Simulation summary

compound  case  method  N(E) within ~0.2 eV of EF [states/eV per atom]
MgY2Au  (110) film, about 8 Å thick, with Hg for the outermost Au  v2-sregTM  1.245